compound & case & functional & remark & d_min(N_ads-Ga_surf) [angstrom] & shortest hydrogen-to-acceptor distance, N-H···N, with the H from the adsorbate [angstrom] & largest change in Si-N bond length on adsorption [angstrom] & largest change in N-H bond length on adsorption [angstrom] & largest change in Si-C bond length on adsorption [angstrom] \\
\hline
SiMe3(NHSiMe3) adsorbed on bare GaN(10-10) & molecular adsorption, coverage 0.55 nm⁻² & r²SCAN+rVV10 & at best metastable, as a reacted form is lower in r2SCAN+rVV10 & 2.16 & 2.10 & 0.090 & 0.034 & -0.015 \\